DFT results

When the (100) surface of SrRhGa3 (space group I4mm) (13.0 Å film) is calculated with DFT-HSE06, the density of states within about 0.2 eV of the Fermi level is 0.435 states/eV per atom.
We ran DFT-PBEsol on the (100) BaPd<sub>2</sub>SnSb surface (space group P4/nmm, #129) (thickness t = 9.3 Å) and found that its calculated band gap is 0.0 eV.
When the neutral point defect v<sub>Ta</sub> in TaNiP (space group Pnma, #62) (24-atom supercell, referenced to the pure elements) is calculated with MACE-MPA-0 (machine-learned potential), the defect formation energy is 1.2 eV.
When Cs<sub>2</sub>CaI<sub>2</sub>Cl<sub>2</sub> (space group I4/mmm, #139) is calculated with WC (remark: doubtful: the cell and its end members may not have kept one structure), the energy of mixing from Cs2CaI4 and Cs2CaCl4 in the I4/mmm structure is 73.73 meV/atom.
We ran r2SCAN+rVV10+SOC on the (100) surface of Hf2AlSi2 (space group Immm) (7.7 Å film) and found that its calculated band gap is 0.0 eV.
When the point defect Pb<sub>Ta</sub> in Ta<sub>2</sub>Si (space group I4/mcm, #140) (on 1 of 16 sublattice sites) is calculated with PET-MAD-S 1.6 (machine-learned potential), the substitution energy is 3.9 eV.
We ran DFT-r2SCAN on the point defect Hg<sub>Al</sub> (site 1 of 2) in GaAl<sub>4</sub>N<sub>2</sub>P<sub>3</sub> (space group I-4m2, #119) (on 1 of 20 sublattice sites) and found that its lattice constant a is 3.571 Å, its lattice constant c is 25.04 Å, its mean distance from the doped site to its 2 nearest neighbours is 2.447 Å and its change in volume per atom is 1.328 %.
We ran MACE-MPA-0 (machine-learned potential) on YCoRuGe<sub>2</sub> (space group I-4m2, #119) and found that its bulk modulus is 122 GPa.
When the neutral point defect v<sub>Nb</sub> (14-fold site) in Nb<sub>5</sub>B<sub>2</sub>As (space group Fmmm, #69) (32-atom supercell) is calculated with DFT-PBEsol, the density of states within about 0.4 eV of the Fermi level is 0.430 states/eV per atom.
We ran DFT-r2SCAN on the neutral point defect As<sub>Y</sub> in YZrAs (space group I4/mmm, #139) (30-atom supercell) and found that its density of states within about 0.4 eV of the Fermi level is 0.759 states/eV per atom.
When AgCoF<sub>4</sub> (space group Cmmm, #65) is calculated with vdW-DF2 (remark: not the ground state), the largest spin moment on one atom is 2.650 μB.
We ran PBEsol+DMFT on La<sub>2</sub>PdZnAs<sub>2</sub>O<sub>2</sub> (space group P-4m2, #115) and found that its largest lasting moment of a d shell in the paramagnet is 0.056 μB and its largest instantaneous moment of a d shell is 0.767 μB.
When Hg substituting for Al in Ti3ZnAl (space group C2/c) (1 in 6) is calculated with DFT-r2SCAN, the substitution energy is 0.6 eV.
When the point defect Cr<sub>Y</sub> in zircon-type YVO<sub>4</sub> (on 1 of 8 sublattice sites) is calculated with LDA+U, the net spin moment of the cell is 3 μB and the largest spin moment on one atom is 2.924 μB.
We ran r2SCAN+rVV10 on ZrTe (space group P4/nmm, #129) and found that its energy of formation is -1.0 eV per atom.
When the (010) surface of Ir7Rh3 (space group C2/m) (3.8 Å film) is calculated with DFT-r2SCAN, the density of states within about 0.2 eV of the Fermi level is 1.919 states/eV per atom.
When the neutral point defect v<sub>Li</sub> in double perovskite LiLa<sub>2</sub>MoO<sub>6</sub> (40-atom supercell) is calculated with DFT-PBEsol, the calculated widest gap near the Fermi level is 2.371 eV and the calculated gap between filled and empty levels is 0.000 eV.
We ran r2SCAN+rVV10 on the (001) surface of PbAl2TiO6 (space group C2/c) (5.5 Å film) and found that its ionization potential is 6.3 eV.
When the point defect Cd<sub>Fe</sub> in LiLa<sub>2</sub>FeO<sub>6</sub> (space group R-3, #148) (on 1 of 4 sublattice sites) is calculated with DFT-r2SCAN (remark: not the ground state), the calculated widest gap near the Fermi level is 0.625 eV and the calculated gap between filled and empty levels is 0.000 eV.
When a sheet of YHBrI (space group P63mc) (4 layers) is calculated with HSE06+D3, the height between the outermost atoms is 26.72 Å and the mean spacing of the layers is 7.575 Å.
When RbK2P (space group Fm-3m) is calculated with DFT-HSE06, the mean electron mass is 0.18 electron masses.
When the (100) NbWMo<sub>4</sub> surface (space group Cmm2, #35) (thickness t = 9.5 Å) is calculated with DFT-r2SCAN, the surface energy is 3.5 J/m².
We ran HISS on Cd<sub>2</sub>HgS<sub>3</sub> (space group P1, #1) and found that its calculated widest gap near the Fermi level is 1.940 eV and its calculated gap between filled and empty levels is 1.940 eV.
We ran DFT-PBEsol on the (110) LuFeNO surface (space group P4/mmm, #123) (thickness t = 9.2 Å) and found that its net moment is 1.0 μB per atom.